* N on O's site in amorphous Ga-Zn oxide (Ga:Zn = 2:1), at an O site originally bonded to Ga at 1.89 Å, Ga at 1.93 Å, Ga at 1.96 Å: HSE06 (relaxed in HSE06) (remark: a learned potential made the glass; not checked against measurements, and a related check on crystals missed; one site in one model; includes a lasting rearrangement of the glass) E_CBM - E(+/0) 1.27 eV, E_CBM - E(0/−) 1.72 eV, E(+/−) - E_VBM 1.29 eV, E(+/0) - E_VBM 1.51 eV, E(0/−) - E_VBM 1.07 eV
* CO_N defect in free-standing single-layer h-BN: dielectric-dependent range-separated hybrid r2SCAN (remark: the conduction band edge is a weakly bound state; such values missed their lab check) E_CBM - E(+/0) 6.48 eV, E_CBM - E(0/−) 3.19 eV
* interstitial O in a non-crystalline In-Ga-Zn mixed oxide (In:Ga:Zn = 4:1:1 by moles of metal), site whose q = 0 optimized structure is a peroxide, cation distances 2.12 and 2.29 Å (both In) for one O, 2.07 Å (Ga), 2.17 Å (In) and 2.49 Å (In) for the other: HSE06 (relaxed in HSE06) (remark: a learned potential made the glass; not checked against measurements, and a related check on crystals missed; the RPA puts such levels lower in energy; one site in one model; includes a lasting rearrangement of the glass) E_CBM - E(0/2−) 0.85 eV
* single F-for-O substitution in amorphous-phase InGaZnO₄, O site, original bond lengths Zn–O 1.97 Å, Ga–O 2.01 Å, In–O 2.11 and 2.54 Å: DD-PBE0 (remark: a learned potential made the glass; not checked against measurements; one site in one model; includes a lasting rearrangement of the glass; a lower form of another sort isn't counted) E_CBM - E(+/−) -0.42 eV
* chlorine incorporated in place of oxygen in an amorphous Ga-Zn-O network (Ga-to-Zn ratio of 1 to 1), parent site O, CN = 3: Ga (1.79 Å), Zn (1.90 Å), Zn (1.95 Å): r²SCAN (remark: a learned potential made the glass; not checked against measurements; one site in one model; the ion has left its site, so it's more like an interstitial near a neutral vacancy) E_CBM - E(+/−) 0.04 eV
* O_i in a-In-Ga-O (In:Ga = 2:1), peroxide dumbbell when relaxed at charge 0, O–In bonds of 2.14/2.15 Å at one end and 2.27/2.28/2.63 Å at the other: r²SCAN (remark: a learned potential made the glass; not checked against measurements, and a related check on crystals missed; the RPA puts such levels lower in energy; one site in one model; includes a lasting rearrangement of the glass) E_CBM - E(0/2−) 0.42 eV
* O₂ interstitial in amorphous In-Zn oxide with a cation ratio of In:Zn = 5:1, at a site beside a void where it rests at charge 0 as a triplet O2 molecule, with O bonded to In at 2.65 Å, and O bonded to In at 2.54 Å: HISS (remark: a learned potential made the glass; not checked against measurements, and a related check on crystals missed; one site in one model) E_CBM - E(0/2−) 0.68 eV, E_CBM - E(0/−) 1.30 eV, E_CBM - E(−/2−) 0.07 eV
* nitrogen incorporated in place of oxygen in an amorphous In-Zn-O network (In-to-Zn ratio of 1 to 2), O site, d(O–Zn) = 1.88, 1.92, 1.94, 2.12 Å in the pristine structure: r²SCAN (remark: a learned potential made the glass; not checked against measurements, and a related check on crystals missed; the RPA puts such levels lower in energy; one site in one model; in a larger cell the conduction band may take its electrons) E_CBM - E(+/−) 0.22 eV